Computed values

rhombohedral YOF (0001)/tetragonal SnO2 (100) junction / r2SCAN+rVV10 / interfacial work of separation 1.14 J m-2 / closest atomic contact across the interface 2.04 Å / interfacial dipole shift -1.09 eV
Cr (110) on baddeleyite-structured ZrO2 (001) / r2SCAN+rVV10 / equilibrium interface separation deq 1.48 Å
TiNi2Ga on β-Ga2O3(100) / r²SCAN / interfacial energy per unit area (γ_int) 0.00 J m-2
monoclinic NbSb2 (20-1)/cubic GaSb (110) junction / r2SCAN+rVV10 (remark: this method failed a lab check: work of separation) / interfacial work of separation 0.75 J m-2
orthorhombic Sr2Nb2O7 (010)/tetragonal ZnSiAs2 (110) heterostructure / r2SCAN+rVV10 with HSE06 band edges / valence band offset (film relative to the substrate) -3.69 eV / conduction band offset (film relative to the substrate) -1.34 eV
orthorhombic TlF (100)/orthorhombic Rh2O3 (100) heterostructure / r2SCAN+rVV10 with HSE06 band edges / valence band offset (film relative to the substrate) -1.42 eV / conduction band offset (film relative to the substrate) -0.49 eV
tetragonal AlInP2 (112) [zincblende (110)]/chalcopyrite MgGeAs2 (110) junction / r2SCAN+rVV10 / interfacial work of separation 1.73 J m-2 / minimum atom–atom separation across the interface 2.37 Å / potential step due to the interface dipole 0.18 eV
cubic Bi4Si3O12 (100)/tetragonal SnO (001) heterostructure / r2SCAN+rVV10 with HSE06 band edges / valence band offset (film relative to the substrate) -2.92 eV
cubic GaN (110)/monoclinic As2Se3 (010) heterostructure / r2SCAN+rVV10 with HSE06 band edges / valence band offset (film relative to the substrate) -1.26 eV / conduction band offset (film relative to the substrate) -0.22 eV
largely disordered Al3Ir on amorphous Al2O3 with 7 O/nm² between them / r2SCAN with HSE06 band edges (remark: a learned potential made the glass; doubtful) / Schottky barrier to the valence band 4.947 eV
H interstitial at the interface between TiC(111) and 4H-SiC(000-1), impurity sheet density 3.05×10¹⁴ cm⁻² / r²SCAN (remark: a lone dopant may differ; an idealized interface; this method failed its lab check on Si and Ge) / change in the conduction-band Schottky barrier with dopant segregation (doped − undoped) 0.07 eV
junction between CdMgTe (18.75% Cd) and CdTe on a (001) CdTe substrate / HSE06+SOC / conduction band offset (second layer relative to the first layer) -0.757 eV / valence band offset (first layer relative to the second layer) -0.519 eV / calculated band gap Eg of the first layer 2.543 eV / calculated band gap Eg of the second layer 1.266 eV
Pd(001) on Al2O3(11−20) (corundum structure) / r2SCAN+rVV10 with HSE06 band edges / Schottky barrier to the conduction band 3.73 eV
tellurium impurity on the Si site at a graded Si(001)/SiO2 interface, impurity sheet density 1.69×10¹⁴ cm⁻² / HSE06 (remark: another sort of site lies lower; energies inside the oxide are probably several eV too high; a lone dopant may differ; an idealized interface; this method failed its lab check) / energy on the substitutional site in the interior of Si relative to the main interface site 0.88 eV / energy of the substitutional solute in the first atomic layer on the Si side, relative to the primary interface site 0.00 eV / E(X_O, interface) − E(X, main interface site) -0.45 eV / energy change on moving the impurity from the main interface site to the Si site in the bulk of SiO2 6.24 eV
P42/mnm TaO2(100) on Pmn21 Ag3PS4(010) / r2SCAN+rVV10 (remark: this method failed a lab check: work of separation) / interfacial work of separation 0.51 J m-2
tetragonal HfO2 (100) (distorted by relaxation)/fcc Au (110) junction / r2SCAN+rVV10 (remark: this method missed its lab check) / out-of-plane electronic dielectric constant of the film 4.89
a-Hf0.8Ti0.2O1.71N0.19 on a GaN substrate / dielectric-dependent PBE0 (remark: a learned potential made the glass) / calculated dielectric film band gap (Eg) 4.704 eV
cubic GeTe (110)/monoclinic TiS3 (001) heterostructure / r2SCAN+rVV10 with HSE06 band edges / valence band offset (film relative to the substrate) 0.91 eV / conduction band offset (film relative to the substrate) 0.11 eV
crystalline V3AlN4 on a-HfO2, interfacial oxygen 7 nm⁻² / r²SCAN (remark: a learned potential made the glass) / metal work function after separation from the dielectric 5.604 eV
Zr2Pd in contact with diamond (001) / r2SCAN with HSE06 band edges (remark: this method failed its lab check) / Schottky barrier to the conduction band 3.68 eV / Schottky barrier to the valence band 1.62 eV
MoNi4 in contact with Ge (001) / r2SCAN with HSE06 band edges (remark: this method failed its lab check) / Schottky barrier to the conduction band 0.61 eV / Schottky barrier to the valence band 0.04 eV
ZnZr on amorphous HfO2 / r²SCAN (remark: a learned potential made the glass; this method failed a lab check: effective work function on HfO₂) / WF_eff 3.621 eV
TiSb2 in contact with SiGe (001) / r2SCAN with HSE06 band edges (remark: this method failed its lab check) / Schottky barrier to the conduction band 0.63 eV / Schottky barrier to the valence band 0.41 eV
crystalline PtW on a-Al2O3, interfacial oxygen 2 nm⁻² / r²SCAN (remark: a learned potential made the glass; this method failed its lab check) / WF_eff 5.015 eV